Ir (Fm-3m), decohesion at a (111) layer of palladium atoms substituting for iridium, Γ_Pd = 3.91 nm⁻² (1 per 4 primitive 2D cells), cell charge q = 0, cleaved between atomic planes spaced by 2.22 Å
functional: r2SCAN+rVV10 on r2SCAN geometries
remark: not checked against measurements
W_sep(with Pd) − W_sep(pure) per Pd atom for rigid cleavage: -0.50 eV
critical stress σc for rigid cleavage, estimated at the r²SCAN peak-stress opening: 41.6 GPa
estimated change in peak cohesive stress (σ_max − σ_max,pure)/σ_max,pure at the r2SCAN peak-traction opening: -7.7 %

VN (P-6m2), vacancy-assisted Cd migration, substituting for V, as a complex with a vacant V site
functional: optB86b-vdW on r2SCAN geometries
remark: not checked against measurements; a structure wasn't relaxed in its final electronic state
impurity–vacancy binding energy (positive if attractive): 0.63 eV

the reaction 7/5 WO2Cl2(g) + 4/5 SiH(CH3)3(g) → W(s) + 2/5 WOCl3(g) + 4/5 SiCl2(g) + 12/5 CO(g) + 4 H2(g)
functional: r2SCAN+rVV10//rev-vdW-DF2
remark: this method missed its lab check, putting depositions too far uphill
reaction energy (electronic): 7.55 eV
reaction Gibbs energy at 200 °C with all gaseous species at partial pressures of 1 bar: 3.36 eV
reaction Gibbs energy at 300 °C with all gaseous species at partial pressures of 1 bar: 2.65 eV
reaction Gibbs energy at 400 °C with all gaseous species at partial pressures of 1 bar: 1.94 eV

monoclinic HfO2, Al_Hf–Zr_Hf pair, charge 0, spin 1/2, about C1 symmetry, nucleus: O with 1 Al at 1.85 Å and 2 Hf at 2.04 to 2.13 Å, 2.65 Å from the atom with the most spin
functional: hybrid DFT (HSE06)
remark: a lower, rearranged state exists
spin-up minus spin-down p occupation in the atom's PAW sphere: 0.030 electrons

uncoated rutile-phase SnO2(110), ordered monolayer of the alcohol C4H10O (R-OH → RO* + H*, R = butyl, H* on a surface anion), molecules packed at 3.11 per nm², 2 to a cell
functional: r2SCAN+rVV10 on rev-vdW-DF2 geometries
remark: not checked against measurements; sensitive to the slab's thickness
energy of reaction per attached molecule starting from the unfunctionalised substrate and the gas (negative if downhill): -2.18 eV

bilayer of HfSSe (Se-Hf-S from the bottom) on GaSe sliding from AbbA BaC to AbbA CbA stacking, atomic planes listed from the bottom, A/B/C for anions, layers strained to share one in-plane unit cell
functional: optB86b-vdW
remark: not checked against measurements; sensitive to the choice of valence shells
interlayer binding energy (in AbbA CbA stacking): 20.58 meV/Å²
energy barrier for interlayer sliding away from AbbA CbA stacking: 22.10 meV per unit cell
sliding barrier per area (out of AbbA CbA stacking): 1.843 meV/Å²
barrier for layer sliding away from the AbbA BaC registry: 7.89 meV per unit cell
peak interlayer shear stress (out of AbbA CbA stacking): 389 MPa

InAlP2 (P-4m2), Ag on In's site
functional: r2SCAN with HSE06 band edges + a polaron self-interaction correction
remark: less sure for a partly filled d or f shell; may be too deep; a charge may not be stable
charge-state transition level (-/2-) referenced to the VBM: 1.17 eV
charge-state transition level (-/2-) under the CBM: 1.09 eV

alpha-cristobalite SiO2 (101) surface carrying 4.9 × 10¹⁴ single silanols/cm², band of the symmetric B-O stretch of OH bonded to B (mixed with the Si-O stretch of O bonded to B and Si; motion of the slab's own bonds; one mode per cell) at the reacting site before the step B-O-H* + HfCl4 → B-O-HfCl3* + HCl (earlier: BCl3 binds at O-H and loses Cl as HCl, then H2O replaces the grafted group's Cl with OH, releasing HCl (twice)), 1.6 nm² per periodic cell
functional: rev-vdW-DF2
remark: such values missed their lab check in r2SCAN+rVV10; less sure, as it couples to atoms that were held
harmonic normal-mode frequency: 733 1/cm

an extra Ir atom in amorphous La2Si2O7, charge -1, Fermi level at mid-gap, mean over cells' lowest sites
functional: DFT (r2SCAN)
remark: not checked against measurements; a learned potential made the glass
incorporation energy with respect to bulk Ir: 3.85 eV
solution energy relative to a free Ir atom: -3.26 eV

clean (100) surface of silicon with buckled dimers in a p(2×2) arrangement, one impact of a neutral 25 eV Xe atom, θ = 0° from the surface normal, impact parameter b = 1.79 Å (Si, top layer) and 0.84 Å (Si, depth 1.4 Å), T_slab = 0 K, depth = 0 at the topmost host atom, negative above
functional: r2SCAN molecular dynamics
remark: one trajectory, not a mean
kinetic energy (KE) of the substrate atoms at a simulation time of 64.5 fs: 4.36 eV
kinetic energy (KE) of the substrate atoms at a simulation time of 70.3 fs: 5.84 eV
kinetic energy (KE) of the substrate atoms at a simulation time of 223.3 fs: 5.32 eV
kinetic energy (KE) of the substrate atoms at a simulation time of 433.3 fs: 5.38 eV
kinetic energy (KE) of the substrate atoms at a simulation time of 601.3 fs: 4.87 eV
kinetic energy (KE) of the substrate atoms at a simulation time of 787.3 fs: 4.16 eV

bare Cu(111) surface, reaction SiCl4 → SiCl3* + Cl* (dissociative adsorption), in-plane supercell area 0.88 nm²
functional: transition-state theory on r2SCAN+rVV10
remark: this method missed its lab check on barriers
log10 of the gas-surface reaction rate in s⁻¹ per free site at a reactant gas pressure of 1 Torr and 100 °C: -2.3
log10 of the gas-surface reaction rate in s⁻¹ per free site at a reactant gas pressure of 1 Torr and 200 °C: -1.3
log10 of the gas-surface reaction rate in s⁻¹ per free site at a reactant gas pressure of 1 Torr and 300 °C: -0.6
log10 of the gas-surface reaction rate in s⁻¹ per free site at a reactant gas pressure of 1 Torr and 400 °C: -0.1
base-10 logarithm of the rate constant (s⁻¹) at 100 °C, with the adsorbed state as the initial state: 2.7
base-10 logarithm of the rate constant (s⁻¹) at 200 °C, with the adsorbed state as the initial state: 4.9

an O vacancy in amorphous In-Ga-Mg oxide (In:Ga:Mg = 1:1:1), mean over sites, Fermi level at the conduction band minimum, against ½O2
functional: hybrid DFT (HSE06)
remark: a learned potential made the glass; not checked against measurements
E_f (q = +2): 4.33 eV